Compound & Space group & Method & V/N [Å3/atom] \\
\hline
PtPdAg₄ & Pmmm & r2SCAN meta-GGA & 16.4 \\